Relaxed structures from a DFT study of the aqueous equilibrium [VO(H3SiO4)(OH)(H2O)3]⁺ + H4SiO4 ⇌ [VO(H3SiO4)2(H2O)3]⁺ + H2O; ligand, in any protonation state: silicate

They can include metastable forms and fragments. Learned potentials proposed many of the starting structures.

A dissolved species (12 H, 12 O, 2 Si and 1 V atoms, charge +1, singlet), relaxed in B3LYP-D4 in a continuum of water:
27
pbc="F F F"
V -0.712 0.878 1.048
O -0.878 1.495 -0.609
Si -0.499 1.23 -2.183
O 1.138 1.378 -2.193
O -1.257 2.277 -3.169
O -1.017 -0.225 -2.688
O -1.29 -0.79 0.777
Si -0.676 -2.265 0.436
O 0.049 -2.301 -1.036
O -1.929 -3.295 0.394
O 0.376 -2.508 1.667
O -1.895 1.571 1.811
O 0.587 2.41 1.598
O 0.196 0.034 2.754
O 1.33 0.137 0.253
H -1.843 -4.158 -0.039
H -0.68 -1.027 -2.235
H 0.963 -1.972 -1.077
H -1.097 3.228 -3.076
H 0.789 -3.366 1.847
H 0.455 -0.908 2.623
H 0.177 3.287 1.695
H 1.645 0.573 -0.566
H 1.633 1.227 -3.013
H 1.371 2.522 1.034
H 0.976 0.504 3.095
H 2.088 0.062 0.852

A dissolved species (10 H, 11 O, 2 Si and 1 V atoms, charge +1, singlet), relaxed in B3LYP-D4 in a continuum of water:
24
pbc="F F F"
V -1.353 -0.622 -0.553
O -0.209 0.259 -1.586
Si 0.773 1.57 -1.613
O -0.201 2.749 -1.035
O 1.266 1.989 -3.098
O 2.013 1.176 -0.619
O -0.211 -1.813 0.089
Si 0.99 -1.999 1.203
O 1.467 -3.541 1.365
O 2.319 -1.191 0.764
O 0.218 -1.419 2.535
O -2.326 -1.456 -1.447
O -2.385 1.167 -0.614
O -2.028 -0.58 1.361
H -0.008 3.694 -1.133
H 1.999 1.519 -3.528
H 2.808 1.731 -0.568
H 0.867 -4.191 1.763
H 2.237 -0.326 0.298
H 0.618 -1.396 3.418
H -3.192 1.358 -0.107
H -1.82 1.977 -0.637
H -2.508 0.187 1.718
H -1.334 -0.841 2.027

A dissolved species (12 H, 12 O, 2 Si and 1 V atoms, charge +1, singlet), relaxed in B3LYP-D4 in a continuum of water:
27
pbc="F F F"
V -0.065 1.429 -0.986
O 0.332 -0.745 -0.798
Si -0.633 -2.092 -0.732
O -1.476 -1.884 0.65
O -1.525 -1.945 -2.088
O 0.215 -3.468 -0.777
O 1.424 1.575 -0.005
Si 2.206 0.963 1.293
O 3.66 1.633 1.55
O 1.287 1.102 2.631
O 2.441 -0.593 0.807
O -1.895 0.701 -1.651
O -0.841 2.979 -0.679
O 0.469 1.539 -2.453
O -1.068 0.85 1.082
H 0.599 -3.847 0.029
H 2.723 -1.288 1.421
H -2.125 -2.529 0.973
H 3.73 2.495 1.99
H -0.965 3.599 -1.42
H -2.226 -2.577 -2.31
H -1.4 -0.073 1.137
H 0.328 1.026 2.438
H -1.825 1.42 1.294
H -2.634 0.76 -1.022
H -1.937 -0.196 -2.063
H 1.2 -0.835 -0.31

A dissolved species (12 H, 12 O, 2 Si and 1 V atoms, charge +1, singlet), relaxed in B3LYP-D4 in a continuum of water:
27
pbc="F F F"
V 0.983 1.078 -0.609
O 1.405 0.603 1.051
Si 0.969 -0.341 2.315
O -0.558 -0.051 2.801
O 1.987 0.027 3.527
O 1.142 -1.869 1.733
O -0.736 1.48 -0.349
Si -2.2 0.762 -0.45
O -2.352 -0.495 0.593
O -3.289 1.888 -0.023
O -2.259 0.301 -2.02
O 1.676 2.477 -0.772
O 0.296 -1.116 -0.763
O 2.654 0.127 -1.414
O 0.394 0.885 -2.624
H -1.29 -0.246 2.177
H 1.841 -0.325 4.419
H 0.836 -2.63 2.251
H -1.95 -1.337 0.319
H -4.195 1.634 0.208
H -3.008 -0.184 -2.4
H 0.627 -1.712 -0.059
H 0.347 -1.596 -1.603
H 2.769 -0.809 -1.172
H 3.504 0.57 -1.247
H -0.538 0.58 -2.721
H 0.948 0.299 -3.168

A dissolved species with 12 outer waters (36 H, 24 O, 2 Si and 1 V atoms, charge +1, singlet), relaxed in B3LYP-D4 in a continuum of water:
63
pbc="F F F"
V -1.75 0.797 -0.314
O -1.356 1.008 -2.036
Si -0.506 0.306 -3.261
O 1.061 0.53 -2.822
O -0.87 1.034 -4.666
O -0.89 -1.264 -3.437
O -2.32 -0.896 -0.378
Si -1.804 -2.423 -0.081
O -0.65 -2.899 -1.145
O -3.107 -3.373 -0.264
O -1.241 -2.33 1.455
O -3.108 1.578 -0.136
O -0.641 2.48 0.163
O -1.422 0.367 1.723
O 0.371 -0.089 -0.262
H -2.971 -4.347 -0.403
H -0.744 -1.878 -2.681
H 0.287 -2.929 -0.815
H -0.711 2.015 -4.651
H -0.635 -3.038 1.816
H -1.257 -0.604 1.843
H -0.176 2.477 1.035
H 0.94 0.114 -1.029
H 1.798 0.154 -3.383
H 0.031 2.726 -0.548
H -0.666 0.849 2.134
H 0.966 -0.322 0.488
O 0.334 2.155 2.717
H -0.248 2.717 3.303
H 1.239 2.491 2.793
O 0.43 -4.278 2.146
H 0.922 -4.158 2.973
H 1.069 -4.06 1.429
O 0.992 3.117 -1.796
H 1.797 3.628 -1.534
H 1.299 2.245 -2.124
O -3.387 1.579 3.378
H -3.655 0.97 4.082
H -2.809 1.049 2.79
O -0.355 3.667 -4.2
H 0.154 3.623 -3.356
H 0.239 4.103 -4.83
O -2.745 -6.01 -0.651
H -1.982 -6.176 -1.227
H -2.532 -6.477 0.173
O 1.777 -3.148 0.023
H 2.574 -3.414 -0.46
H 2.024 -2.353 0.555
O 2.142 -0.936 1.605
H 1.763 -0.814 2.514
H 2.978 -0.447 1.599
O 3.136 4.631 -1.029
H 3.378 4.487 -0.1
H 3.953 4.453 -1.522
O -1.516 3.451 4.137
H -1.396 3.439 5.099
H -2.242 2.802 3.957
O 1.026 -0.358 4.017
H 0.734 0.538 3.751
H 0.204 -0.847 4.181
O 2.987 -0.476 -4.342
H 3.774 0.091 -4.38
H 3.313 -1.33 -4.018

A dissolved species with 12 outer waters (36 H, 24 O, 2 Si and 1 V atoms, charge +1, singlet), relaxed in B3LYP-D4 in a continuum of water:
63
pbc="F F F"
V -0.744 0.331 1.637
O -1.265 0.892 0.007
Si -1.035 0.573 -1.591
O 0.564 0.863 -1.844
O -1.961 1.57 -2.487
O -1.476 -0.936 -1.989
O -1.15 -1.382 1.417
Si -0.579 -2.882 1.064
O -0.241 -3.001 -0.534
O -1.783 -3.898 1.44
O 0.741 -3.048 2.014
O -1.888 0.838 2.594
O 0.347 2.037 1.889
O 0.554 -0.38 3.124
O 1.331 -0.14 0.526
H -1.706 -4.855 1.183
H -1.068 -1.704 -1.526
H 0.682 -2.773 -0.848
H -1.796 2.542 -2.309
H 1.609 -3.36 1.63
H 0.742 -1.332 2.955
H -0.187 2.779 2.308
H 1.325 0.391 -0.299
H 1.065 0.336 -2.536
H 0.724 2.424 1.048
H 1.445 0.06 3.116
H 2.071 0.189 1.08
O -1.159 3.958 2.883
H -1.597 3.605 3.699
H -0.749 4.802 3.126
O -0.145 -1.262 -5.275
H -0.658 -2.038 -5.004
H -0.784 -0.506 -5.241
O 2.191 -2.188 -1.209
H 2.145 -1.768 -2.099
H 2.078 -1.445 -0.579
O -1.371 4.063 -1.661
H -1.91 3.986 -0.835
H -0.453 3.971 -1.337
O 1.817 -0.719 -3.535
H 2.571 -0.371 -4.035
H 1.121 -0.96 -4.21
O -2.438 2.599 4.853
H -1.931 2.414 5.659
H -2.362 1.789 4.318
O -1.88 0.866 -5.192
H -1.539 1.612 -5.708
H -1.942 1.199 -4.269
O 2.983 -3.896 0.84
H 2.934 -3.384 0.005
H 3.809 -3.614 1.263
O -2.743 3.387 0.623
H -2.427 2.478 0.469
H -2.238 3.679 1.412
O 1.129 3.187 -0.42
H 1.992 3.629 -0.446
H 1.181 2.456 -1.072
O 3 0.624 2.61
H 3.199 1.559 2.777
H 3.786 0.132 2.897
O -1.601 -6.484 0.747
H -0.796 -6.901 1.093
H -1.538 -6.594 -0.215
